DD-RSH-CAM gives a Ru-for-C substitution (Ru_C) in 4H-SiC (2a site, CN = 4 (Si), d_avg = 1.89 Å) a ZPL position for electron capture by a center of charge +1 of 2.26 eV, a lattice relaxation energy for electron capture by the +1 charge state of 0.60 eV, an average phonon energy for electron capture in charge state +1 of 62 meV, a classical energy barrier to non-radiative electron capture by the defect in charge state +1 of 1.16 eV, an emission peak energy for radiative electron capture in charge state +1 of 1.67 eV and a photoluminescence linewidth at 300 K for recombination of a conduction-band electron with the defect in charge state +1 of 0.50 eV.
DD-RSH-CAM gives a Re-for-Zr substitution (Re_Zr) in ZrO2 (space group P42/nmc) a ZPL position for electron capture by a center of charge +2 of 3.46 eV, a lattice relaxation energy for electron capture by the +2 charge state of 0.96 eV, an average phonon energy for electron capture in charge state +2 of 90 meV, a classical energy barrier to non-radiative electron capture by the defect in charge state +2 of 1.63 eV, an emission peak energy for radiative electron capture in charge state +2 of 2.50 eV and a photoluminescence linewidth at 300 K for recombination of a conduction-band electron with the defect in charge state +2 of 0.71 eV.
HSE06 hybrid DFT gives Cr on Mo's site in 2H-MoS2 (space group P63/mmc) (remark: this method missed its lab check on levels) a ZPL energy for hole capture by the -1 charge state of 0.85 eV, a relaxation energy for hole capture in charge state -1 of 0.15 eV, a mean phonon energy Eph for capture of a hole by the -1 charge state of 28 meV, a lower-bound estimate of the Huang–Rhys parameter S for hole trapping in charge state -1 of 5.3, a classical activation energy for non-radiative capture of a hole by the defect with charge -1 of 0.85 eV and an emission peak energy for radiative hole capture in charge state -1 of 0.71 eV.
HSE06 hybrid DFT predicts that Ru at an interstitial site (Ru_i) in HfO2 (space group Pca21) (remark: a lower state may be missing; a charge may not be stable; this method missed its lab check on levels) has a ZPL energy for hole capture by the +1 charge state of 3.65 eV, a relaxation energy for hole capture in charge state +1 of 1.84 eV, a mean phonon energy Eph for capture of a hole by the +1 charge state of 49 meV, a lower-bound estimate of the Huang–Rhys parameter S for hole trapping in charge state +1 of 37.4, a classical activation energy for non-radiative capture of a hole by the defect with charge +1 of 0.44 eV and an emission peak energy for radiative hole capture in charge state +1 of 1.81 eV.